1. orthorhombic W-Mo-Ni compound W3Mo2Ni (#38), (110) face, 7.8 Å thick layer: HISS (remark: doubtful: it includes the strain energy of another functional's geometry) E_surf 3.6 J/m²
2. In4GaTe5 (Immm), (100) surface, 8.6 Å film: MACE-MPA-0 (machine-learned potential) (remark: doubtful: this method may have relaxed the cell to another structure than the given one) E_surf 0.2 J/m²
3. WTi3Mo2C6 (C2/m), (100) surface, 9.2 Å film: r2SCAN+SOC (remark: doubtful: it includes the strain energy of another functional's geometry) E_surf 3.1 J/m²
4. tetragonal GaMoO4F (#129), (001) face, 8.0 Å thick layer: LDA (remark: doubtful: it includes the strain energy of another functional's geometry) E_surf 0.4 J/m²
5. orthorhombic magnesium vanadium oxide (MgVO3) (#63), (010) face, 10.1 Å thick layer: LDA (remark: doubtful: it includes the strain energy of another functional's geometry) E_surf 0.9 J/m²
6. tetragonal Rh-Ag-In compound Rh5AgIn4 (#123), (101) face, 9.4 Å thick layer: MACE-MPA-0 (machine-learned potential) E_surf 1.7 J/m²
7. tetragonal V-W-Cr compound V4W3Cr (#123), (110) face, 4.3 Å thick layer: r2SCAN+rVV10 E_surf 3.5 J/m²
8. monoclinic Y-Co-Ag compound Y4CoAg (#15), (100) face, 12.2 Å thick layer: HISS (remark: doubtful: it includes the strain energy of another functional's geometry) E_surf 1.0 J/m²
9. orthorhombic titanium zinc nitride (Ti2ZnN) (#63), (001) face, 8.3 Å thick layer: r²SCAN E_surf 1.8 J/m²
10. rhombohedral BaSrPBr (#160), (11-20) face, 6.8 Å thick layer: PET-OMat-S+D3(BJ) (machine-learned potential) E_surf 0.7 J/m²
11. RbSnCl3 (P21/m), (100) surface, 10.9 Å film: PBEsol+D3(BJ) (remark: doubtful: it includes the strain energy of another functional's geometry) E_surf 0.2 J/m²
12. orthorhombic cadmium zinc telluride (CdZn2Te3) (#36), (100) face, 6.6 Å thick layer: LDA (remark: doubtful: it includes the strain energy of another functional's geometry) E_surf 0.4 J/m²